DFT results

Crystal	Symmetry	Case	Theory	Result
wurtzite AlN	P63mc	Si on Al's site next to interstitial N, charge +1, Cs symmetry	HSE06 at r2SCAN's lattice	bond length N-N (at the defect) 1.345 Å; mean distance from Si to 4 N neighbours (for the defect's Si) 1.736 Å
o-HfO2	Pca21	oxygen-site nitrogen paired with oxygen-site nitrogen (NO–NO), charge +3, at a 3-fold site of O and a 4-fold site of O, C1 symmetry	PBEsol at r2SCAN's lattice	bond length N-N (at the defect) 1.181 Å
wurtzite GaN	P63mc	native nitrogen interstitial paired with a native nitrogen interstitial (N_i–N_i), charge 0, C1 symmetry	HSE06 at r2SCAN's lattice	bond length N-N (the shortest at the defect) 1.226 Å